First-principles data

Calculations on K4Ta3NbO12 (Im-3m, no. 229) (biaxial ε_∥ = -1%, (111) plane) with r2SCAN-L yield an average volume per atom of 12.7 Å³ per atom.